1. Y4SnTeSe2 (space group P2/m): r2SCAN+rVV10 imaginary part of the dielectric constant due to interband transitions at 3 eV 7.0, imaginary part of the dielectric constant due to interband transitions at 5 eV 8.0
2. NiCr2S4 (space group #227): DFT (r2SCAN) imaginary part of the dielectric constant due to interband transitions at 0.5 eV 19, imaginary part of the dielectric constant due to interband transitions at 0.75 eV 7.6, imaginary part of the dielectric constant due to interband transitions at 1 eV 4.8, imaginary part of the dielectric constant due to interband transitions at 1.25 eV 6.2, imaginary part of the dielectric constant due to interband transitions at 1.5 eV 4.4, imaginary part of the dielectric constant due to interband transitions at 2 eV 5.6
3. Sr2Pt2Sb (space group #71): r2SCAN+rVV10 imaginary part of the dielectric constant due to interband transitions at 0.5 eV 25, imaginary part of the dielectric constant due to interband transitions at 0.75 eV 11, imaginary part of the dielectric constant due to interband transitions at 1 eV 9.2, imaginary part of the dielectric constant due to interband transitions at 1.25 eV 13, imaginary part of the dielectric constant due to interband transitions at 1.5 eV 13, imaginary part of the dielectric constant due to interband transitions at 2 eV 16
4. CaLaRu2Si4 (space group #6): DFT (r2SCAN) imaginary part of the dielectric constant due to interband transitions at 0.5 eV 53, imaginary part of the dielectric constant due to interband transitions at 0.75 eV 33, imaginary part of the dielectric constant due to interband transitions at 1 eV 22, imaginary part of the dielectric constant due to interband transitions at 1.25 eV 16, imaginary part of the dielectric constant due to interband transitions at 1.5 eV 16, imaginary part of the dielectric constant due to interband transitions at 2 eV 14
5. La2CuAg2 (space group Amm2): DFT (r2SCAN) imaginary part of the dielectric constant due to interband transitions at 0.5 eV 77, imaginary part of the dielectric constant due to interband transitions at 0.75 eV 63, imaginary part of the dielectric constant due to interband transitions at 1 eV 43, imaginary part of the dielectric constant due to interband transitions at 1.25 eV 35, imaginary part of the dielectric constant due to interband transitions at 1.5 eV 19, imaginary part of the dielectric constant due to interband transitions at 2 eV 9.0
6. CaScPt2Zn (space group #119): DFT (r2SCAN) imaginary part of the dielectric constant due to interband transitions at 0.5 eV 56, imaginary part of the dielectric constant due to interband transitions at 0.75 eV 30, imaginary part of the dielectric constant due to interband transitions at 1 eV 23, imaginary part of the dielectric constant due to interband transitions at 1.25 eV 17, imaginary part of the dielectric constant due to interband transitions at 1.5 eV 14, imaginary part of the dielectric constant due to interband transitions at 2 eV 9.8
7. Sr2Ag15Zn2 (space group #166): DFT (r2SCAN) imaginary part of the dielectric constant due to interband transitions at 0.5 eV 120, imaginary part of the dielectric constant due to interband transitions at 0.75 eV 75, imaginary part of the dielectric constant due to interband transitions at 1 eV 33, imaginary part of the dielectric constant due to interband transitions at 1.25 eV 20, imaginary part of the dielectric constant due to interband transitions at 1.5 eV 12, imaginary part of the dielectric constant due to interband transitions at 2 eV 5.6
8. MnCo (space group #166): DFT (r2SCAN) imaginary part of the dielectric constant due to interband transitions at 3 eV 15, imaginary part of the dielectric constant due to interband transitions at 5 eV 6.3